Computed values

rev-vdW-DF2 predicts that gaseous Cu(C5H2F7N2)2 (C5H2F7N2 has SMILES N=C(C(F)=C([NH-])C(F)(F)F)C(F)(F)F) (from the crystal structure (P21/c, Z = 4, primitive cell)) has a lowest harmonic wavenumber of 17 cm-1. CCSD(T)//ωB97X-D3(BJ) predicts that gaseous Sn(O2CH)2 (name: bis(formato)tin) (remark: not checked against measurements) has a vertical ionization energy of 9.83 eV, an adiabatic ionization energy of 9.33 eV, an adiabatic electron affinity (the anion is rearranged) of 0.96 eV and an anion vertical detachment energy (the anion is rearranged) of 1.96 eV.